DFT results

Compound; Case; Functional; Remark; sum of the lowest formation energy and the long-range migration barrier, charge +2 [eV]
an O vacancy in amorphous InGaZnO4 (cooled at 3 K/ps); 168-atom sample no. 7, Fermi level at the conduction band minimum, against ½O2; HSE06 (relaxed in HSE06); "a learned potential made the glass; not checked against measurements"; 4.11